Computed values

According to GGA-PBEsol, AuFe [R3̄m, No. 166] (alternating spin-up and spin-down (101̄1) planes) has a crystallographic density D_x of 14.45 g/cm^3 and a mean nearest-neighbour (NN) spacing of 2.688 angstrom.

According to HSE06+D3, C₃₄H₁₆ [P2₁/c, No. 14] (biaxial ε_∥ = -2.25%, (001) plane) has a theoretical bandgap of 1.96 eV.

At the HISS level, Fe₅PdB₂ [Immm, No. 71] (remark: doubtful: it relaxed to a cell whose proportions differ from the given one's by over 8%) shows a theoretical bandgap of 0.00 eV.

According to r²SCAN, Sn₂MoWY₂C [Cm, No. 8] has a DOS near E_F (about ±0.2 eV) of 0.344 states/eV per atom.

According to HSE, Fe₃MnB₄ [C2/c, No. 15] has a net spin moment of 1.21 Bohr magnetons per atom.

According to GGA-PBEsol, Na₂Se₅ [C2/m, No. 12] has a ΔE_f of -0.48 eV/atom.

According to MS1, B2 AlIr (+2% uniaxial strain parallel to [110]) has a DOS near E_F (about ±0.2 eV) of 0.339 states/eV per atom, a ⟨v_F⟩ of 3.854 10⁵ m/s, an E_strained − E_unstrained of 5.893 meV atom⁻¹ and a uniaxial stress (tension positive) of 6.833 GPa.

According to HSE, C13P2 [R-3m] (remark: doubtful: it includes the strain energy of another functional's geometry) has a ΔE_f of 0.79 eV/atom.